compound	system	functional	remark	log10 of the backward rate constant in s⁻¹ (300 °C, per site at unit coverages)
the reaction HCN* → CN* + H* on Si-terminated C54-TiSi2(111)	-	harmonic transition-state theory on r²SCAN+rVV10//rev-vdW-DF2	the same calculation in rev-vdW-DF2 missed its lab check on barriers; the surface itself rearranges	5.9
CCC(a) → C2(a) + C(a) on PtSi(011) (Si termination, b < a < c)	-	harmonic transition-state theory on rev-vdW-DF2	this method missed its lab check on barriers; the barrier may be too low, as DFT didn't follow the whole path	5.7
the reaction HCOOH* → CHOH* + O* on Ru(0001) precovered with 1.9 (EtCp) per nm²	1.59 nm² cell	harmonic transition-state theory on optB88-vdW//rev-vdW-DF2	the same calculation in rev-vdW-DF2 missed its lab check on clean surfaces' barriers; an adsorbed state may be short-lived	2.5
Al(CH3)3Cl* + Rh(CO)2* → Al(CH3)2Cl* + Rh(CH3)(CO)2* step on the (110) surface of RhAl with mixed Al/Rh termination	-	harmonic transition-state theory on rev-vdW-DF2	this method missed its lab check on barriers	4.7
Nb(CH3)Cl2(ads) → Nb(CH3)Cl(ads) + Cl(ads) on Si-terminated NbSi2(10-12)	-	harmonic transition-state theory on RPBE//rev-vdW-DF2	-	7.8
decomposition of adsorbed RhH(PF3)2 to adsorbed RhH(PF3) and adsorbed PF3 on the Rh(111) surface	-	harmonic transition-state theory on r²SCAN+rVV10//rev-vdW-DF2	the same calculation in rev-vdW-DF2 missed its lab check on barriers; a ligand is bound by another atom than usual; the slab's lower magnetic state isn't used	9.3
reaction Co(tmeda)Cl2* → Co(CH3N(CH3)CH2CHN(CH3)CH3)Cl2* + H* on Si-terminated CoSi2(111)	tmeda: tetramethylethylenediamine	harmonic transition-state theory on optB88-vdW//rev-vdW-DF2	the same calculation in rev-vdW-DF2 missed its lab check on barriers; a bond is so stretched that an adsorbate may be little more than its pieces; the path may rise further; the barrier may be too low, as DFT didn't follow the whole path; only an estimate, as no saddle converged	-4.9
reaction Co(acac)3* → Co(CH3C(O)CHC(CH2)O)(acac)2* + H* on Al/Co-terminated CoAl(110)	acac: acetylacetonate	harmonic transition-state theory on optB88-vdW//rev-vdW-DF2	the same calculation in rev-vdW-DF2 missed its lab check on barriers; close to its periodic image, so may depend on the cell's size	1.8